## solid Tb(thd)3(C7H10N2) (C7H10N2 has SMILES CN(C)c1ccncc1), molecular crystal, space group P21, 2 formula units per primitive cell
rev-vdW-DF2 results
d_avg(Tb–O): 2.302 Å
d_avg(Tb–N): 2.514 Å
nearest C–H distance between neighboring molecules: 2.68 Å
shortest intermolecular H···H distance: 2.13 Å
shortest intermolecular C···C distance: 3.39 Å
nearest Tb–C distance between neighboring molecules: 4.27 Å